First-principles data

Calculations on an iodine-on-tellurium substitution (site 3 of 3) in Ge1 Sr2 Te4 (space group Ama2, No. 40) (sublattice concentration 1/16) with r²SCAN yield a ΔE_sub of -0.05 eV. With r2SCAN+D3(BJ), we obtain for Br substituting for Te (site 1 of 2) in LaYCu2O2Te2 (space group P4mm) (1 in 8) a ΔE_sub of 0.22 eV. Calculations on a zirconium-on-rhodium substitution in Rh1 Sn2 (space group I4/mcm, No. 140) (sublattice concentration 1/8) with HSE06 (remark: doubtful) yield a ΔE_sub of 1.13 eV. With r²SCAN, we obtain for a gallium-on-tin substitution (site 1 of 3) in Ca1 Nb6 Sn6 (space group P6/mmm, No. 191) (sublattice concentration 1/12) a ΔE_sub of 0.38 eV. Calculations on a lead-on-gallium substitution (site 1 of 8) in Ga8 S2 Se5 Te1 (space group Pm, No. 6) (sublattice concentration 1/32) with TM (remark: doubtful: it includes the strain energy of another functional's geometry) yield a ΔE_sub of 1.84 eV. Calculations on a lithium-on-cadmium substitution (site 2 of 3) in Cd3 Cl3 P1 (space group Pm, No. 6) (sublattice concentration 1/12) with AM05 (remark: doubtful: it includes the strain energy of another functional's geometry) yield a ΔE_sub of -0.50 eV. Calculations on a zirconium-on-indium substitution (next to 2 S and 2 Se) in Ag1 In5 S4 Se4 (space group P-42m, No. 111) (sublattice concentration 1/10) with MS1 (remark: doubtful: it includes the strain energy of another functional's geometry) yield a ΔE_sub of -1.21 eV. Calculations on Zn substituting for Sn in Zr5SnSb2 (space group C2/c) (1 in 4) with N12 (remark: doubtful: it includes the strain energy of another functional's geometry) yield a ΔE_sub of 0.39 eV. With MS0, we obtain for Li substituting for Ga in rock-salt GaN (space group Fm-3m) (1 in 27) (remark: doubtful: it includes the strain energy of another functional's geometry) a ΔE_sub of 0.65 eV. With r2SCAN+rVV10, we obtain for a manganese-on-vanadium substitution in C2 Mo1 Ta2 V1 (space group P3m1, No. 156) (sublattice concentration 1/4) (remark: doubtful: it includes the strain energy of another functional's geometry) a ΔE_sub of 1.62 eV. Calculations on a phosphorus-on-carbon substitution (next to 3 Hf and 3 Zr) in C2 Hf4 N5 Zr3 (space group Cm, No. 8) (sublattice concentration 1/6) with PET-OMAD-S (machine-learned potential) yield a ΔE_sub of 0.84 eV. Calculations on a selenium-on-oxygen substitution (site 3 of 4) in Bi5 Fe2 O12 (space group P-1, No. 2) (sublattice concentration 1/24) with GGA-PBEsol (remark: not the ground state; doubtful: it relaxed to a cell whose proportions differ from the given one's by over 8%) yield a ΔE_sub of 3.10 eV.